With r2SCAN meta-GGA, we obtain for the (121) surface plane of orthorhombic BaHgS2 [No. 26] a surface energy of 0.44 J/m2.

Calculations on the (10-1) surface plane of monoclinic Ag2B2TeS3 [No. 5] with r2SCAN meta-GGA yield a surface energy of 0.27 J/m2.

With GGA-PBEsol, we obtain for the (001) surface of TiCd [P4/nmm] a surface energy of 1.04 J/m2.

Calculations on the (001) surface plane of triclinic Ag4Zn3Al2 [No. 2] with r2SCAN meta-GGA yield a surface energy of 0.85 J/m2.

With r2SCAN+U, we obtain for the (0001) surface plane of rhombohedral Ni3SeO6 [No. 146] (remark: may be polar) a surface energy of 1.02 J/m2.

Calculations on the (10-17) surface plane of rhombohedral Y5CSe4 [No. 166] with r2SCAN+rVV10 yield a surface energy of 0.99 J/m2.

With r2SCAN+rVV10, we obtain for the (011) surface plane of orthorhombic Ba4N2Cl5 [No. 71] (remark: may be polar) a surface energy of 0.41 J/m2.

Calculations on the (111) surface plane of cubic Au3Cd [No. 221] with r2SCAN meta-GGA yield a surface energy of 0.81 J/m2.

With r2SCAN meta-GGA, we obtain for the (110) surface plane of cubic NiIrSi [No. 216] (no spin) a surface energy of 2.24 J/m2.

With r2SCAN meta-GGA, we obtain for the (111) surface plane of tetragonal NdRh2Pd4InB [No. 99] a surface energy of 1.66 J/m2.

With r2SCAN meta-GGA, we obtain for the (10-17) surface plane of rhombohedral Sc3ZrO [No. 160] a surface energy of 1.31 J/m2.

With r2SCAN meta-GGA, we obtain for the (100) surface plane of tetragonal Sc2SiS [No. 141] a surface energy of 0.79 J/m2.

Calculations on the (221) surface plane of monoclinic Gd2MoO6 with r2SCAN+U yield a surface energy of 0.89 J/m2.

Calculations on the (20-1) surface plane of monoclinic Tb5SnTe5 [No. 12] with r2SCAN+rVV10 yield a surface energy of 0.65 J/m2.

With r2SCAN+rVV10, we obtain for the (103) surface plane of orthorhombic MgSnAsP [No. 24] (remark: may be polar) a surface energy of 0.92 J/m2.

Calculations on the (10-12) surface plane of trigonal Y2ScN3 [No. 164] with r2SCAN meta-GGA yield a surface energy of 1.13 J/m2.

With r2SCAN meta-GGA, we obtain for the (021) surface of Pr2Rh2Cu [C2/c] a surface energy of 1.16 J/m2.

Calculations on the (111) surface plane of orthorhombic Y3VO6 [No. 73] with r2SCAN meta-GGA yield a surface energy of 0.97 J/m2.

Calculations on the (151) surface plane of orthorhombic Fe2Ni [No. 63] with r2SCAN meta-GGA yield a surface energy of 2.43 J/m2.

Calculations on the (01-2) surface plane of triclinic Ba4Pt3O9 [No. 1] with r2SCAN meta-GGA yield a surface energy of 0.78 J/m2.

Calculations on the (01-18) surface plane of CuPt-type In0.5Ga0.5As with r2SCAN meta-GGA yield a surface energy of 0.60 J/m2.

Calculations on the (103) surface plane of tetragonal BaCu2O2 [No. 141] with r2SCAN+U yield a surface energy of 0.73 J/m2.

Calculations on the (111) surface plane of orthorhombic Sr2Cu5Al5 [No. 38] with r2SCAN meta-GGA yield a surface energy of 1.18 J/m2.

With r2SCAN meta-GGA, we obtain for the (211) surface of HfZrW4 [F-43m] a surface energy of 3.28 J/m2.

With r2SCAN meta-GGA, we obtain for the (111) surface of MnCoB3 [Cmcm] a surface energy of 2.02 J/m2.

Calculations on the (013) surface plane of orthorhombic VCoP [No. 62] with r2SCAN meta-GGA yield a surface energy of 2.43 J/m2.

Calculations on the (010) surface plane of orthorhombic ordered GaAl2O5 [No. 58] with r2SCAN meta-GGA yield a surface energy of 1.19 J/m2.

Calculations on the (001) surface plane of orthorhombic KGaSb4 [No. 62] with r2SCAN+rVV10 (remark: may be polar) yield a surface energy of 0.55 J/m2.

With r2SCAN meta-GGA, we obtain for the (10-12) surface plane of hexagonal HfTiAl [No. 194] a surface energy of 2.03 J/m2.

With GGA-PBEsol, we obtain for the (211) surface plane of orthorhombic YCrB4 [No. 55] a surface energy of 2.81 J/m2.

With r2SCAN meta-GGA, we obtain for the (11-20) surface plane of hexagonal HoPdZn [No. 189] a surface energy of 1.30 J/m2.

Calculations on the (101) surface plane of tetragonal Pr3Mo2N6 [No. 139] with r2SCAN meta-GGA yield a surface energy of 1.20 J/m2.